Calculated properties

r²SCAN run on Nd2(CO3)3 (I213) finished: average Bader volume of Nd = 16.4 Å3, average Bader volume of C = 3.3 Å3, average Bader volume of O = 15.7 Å3
r²SCAN run on CaB2C2 (I4/mcm) finished: conduction-band effective mass = 0.60 m₀